Calculated properties

| Crystal | Space group | System | observed | Functional | Remark | γ_surf [J/m2] |
|---|---|---|---|---|---|---|
| BiNbLi2O6 (11-20) surface | R-3 | 10.5 Å film | - | SevenNet-l3i5 (machine-learned potential) | - | 0.80 |
| Cd3F2Br4 (100) surface | I4/mmm | 8.1 Å film | - | PBE+D4 | doubtful: it includes the strain energy of another functional's geometry | 0.16 |
| trigonal Te | P3121 | (10-11) surface, 12.8 Å film | - | PET-OMat-S (machine-learned potential) | - | 0.16 |
| α-PbO2-type SnO2 | Pbcn | (100) surface, 7.2 Å film | - | rigid-ion Morse (force field) | - | 2.63 |
| Cu5Ir (100) surface | C2/m | 18.8 Å film | - | GGA-PBE | doubtful: it includes the strain energy of another functional's geometry | 1.39 |
| Sn2GeSeTe2 | P3m1 | (11-20) surface, 8.7 Å film | - | GGA-PBE | - | 0.19 |
| W7Ti (010) surface | Cmmm | 11.2 Å film | - | PET-OMAD-S (machine-learned potential) | - | 3.27 |
| MgLi4 (100) surface | C2/m | 6.8 Å film | - | GGA-PBEsol | - | 0.59 |
| ordered Sc0.6Al0.4N (100) surface | C2/m | 4.4 Å film | - | GGA-PBEsol | - | 3.48 |
| MoW2 (001) surface | I4/mmm | 4.7 Å film | - | GGA-PBE | - | 4.39 |
| TiCoNiAl | P4mm | (110) surface, 6.3 Å film | - | MACE-MPA-0 (machine-learned potential) | - | 1.74 |
| ordered Mg0.75Zn0.25O (11-20) surface | R-3m | 4.5 Å film | - | PET-OMAD-S (machine-learned potential) | - | 2.20 |
| GaAlO3 | R-3 | (11-20) surface, 7.3 Å film | - | GGA-PBE | doubtful: it includes the strain energy of another functional's geometry | 1.69 |
| MgO (110) surface | Fm-3m | 8.9 Å film | MgO (Fm-3m): mean surface energy = 1 J/m² (298 K, in vacuum) | GGA-PBE | doubtful: it includes the strain energy of another functional's geometry | 2.32 |
| RuTiO4 (010) surface | Cmmm | 10.0 Å film | - | GGA-PBE | - | 0.57 |
| wurtzite ZnO | P63mc | (11-20) surface, 9.9 Å film | - | PET-MAD-S 1.6 (machine-learned potential) | - | 1.17 |